Computed values

compound; case; functional; remark; log10 of the reverse rate coefficient in s⁻¹ per surface site at 300 °C, for unit coverages of the reacting species
reaction Mo(PhEt)2* + O* → Mo(PhEt)* + cyclo[C(CH2CH3)(O)CHCHCHCHCH]* on Mo(110); PhEt: ethylbenzene; harmonic transition-state theory on optB88-vdW//rev-vdW-DF2; "the same calculation in rev-vdW-DF2 missed its lab check on barriers; an adsorbate's ring lies on the surface, and has nearly left its metal; the path may rise further; only an estimate, as no saddle converged"; -12.7
reaction Ir(EtCp)(chd)* + O* → Ir(cyclo[CH2CHCHCHCHCH])(EtCp)* + OH* on Ir(111); chd: 1,3-cyclohexadiene; harmonic transition-state theory on rev-vdW-DF2; "this method missed its lab check on barriers; an adsorbate's ring lies on the surface, and has nearly left its metal"; -17.0